Calculated properties

With r2SCAN, we obtain for AuGa₂Pt [No. 12] a bulk modulus of 122 GPa.
With r2SCAN+U, we obtain for Fe₂O₉Sr₃Y [No. 164] a bulk modulus of 133 GPa.
Calculations on In₆LaRh₄ [No. 121] with r2SCAN yield a bulk modulus of 104 GPa.
With r2SCAN, we obtain for O₁₂Y₄Zr₃ [No. 1] a bulk modulus of 176 GPa.
With r2SCAN, we obtain for AuFe₂Pd₂ [No. 12] a bulk modulus of 169 GPa.
Calculations on beta-H₃KSi with r2SCAN yield a bulk modulus of 14 GPa.
Calculations on Ir₃P₄RuY₂ [No. 115] with r2SCAN yield a bulk modulus of 198 GPa.
With r2SCAN, we obtain for Mg₂Mn₃S₈Ti [No. 12] a bulk modulus of 71 GPa.
With r2SCAN, we obtain for Pd₄Sc₄Y₅ [No. 87] a bulk modulus of 67 GPa.
Calculations on F₅SrW [No. 15] with r2SCAN+U yield a bulk modulus of 67 GPa.
With r2SCAN, we obtain for CaGe₄Rh₄Y [No. 123] a bulk modulus of 128 GPa.
With r2SCAN, we obtain for Heusler Cu₂InSc [No. 225] a bulk modulus of 109 GPa.
With r2SCAN, we obtain for BaSr₂Zn₃ [No. 123] a bulk modulus of 26 GPa.
Calculations on Y4NiSe3 [Cmmm] with r2SCAN yield a bulk modulus of 72 GPa.
Calculations on La₆O₈Se [No. 148] with r2SCAN yield a bulk modulus of 57 GPa.
With r2SCAN+rVV10, we obtain for BiInS [No. 12] a bulk modulus of 20 GPa.
With r2SCAN, we obtain for Ba₆N₆ORe₂ [No. 148] a bulk modulus of 58 GPa.
Calculations on F₆RhSr [No. 148] with r2SCAN yield a bulk modulus of 52 GPa.
With r2SCAN, we obtain for CaCu₆Ga₆ [No. 71] a bulk modulus of 110 GPa.
With r2SCAN, we obtain for Fe₃P₄Pt [No. 6] a bulk modulus of 200 GPa.
Calculations on ScSi2 [C2/m] with r2SCAN yield a bulk modulus of 97 GPa.
With r2SCAN+rVV10, we obtain for CsHgPrSe₃ [No. 63] a bulk modulus of 26 GPa.
Calculations on Al₃Ga₈Sr₃ [No. 71] with r2SCAN yield a bulk modulus of 55 GPa.
Calculations on CaO₃Se [No. 14] with r2SCAN yield a bulk modulus of 62 GPa.